Formula & Space group & Theory & Remark & E_f [eV per atom] \\
\hline
PtTiSe2Te2 & P-3m1 & r2SCAN+rVV10 & doubtful: it includes the strain energy of another functional's geometry & -0.8 \\
SnPb9Si6 & P3m1 & PBE & - & 0.4 \\